Computed values

- scandium nitride (Fm-3m), under uniaxial tension along [100], all other stress components relaxed: r²SCAN Young's modulus E in the linear elastic regime 369 GPa
- titanium dioxide (I41/amd), anatase, uniaxial-stress tensile loading along [110]: r²SCAN Young's modulus E in the linear elastic regime 182 GPa